Simulation summary

formula, symmetry, case, functional, "Hi donor transition level below the CBM, calculated with DD-RSH-CAM [eV]", acceptor charge transition level (CTL) of the defect above EV in DD-RSH-CAM [eV], DD-RSH-CAM energy separation between the deepest defect level and the nearer of the VBM and CBM [eV]
Ca3PCl3 perovskite, -, hydrogen interstitial, the study of a defect in DD-RSH-CAM (on r2SCAN+rVV10's structures), 1.54, 2.18, 1.54
AlNa3Rb2O4, C2, hydrogen interstitial, the study of a defect in DD-RSH-CAM (on r2SCAN's structures), 1.41, 4.96, 1.41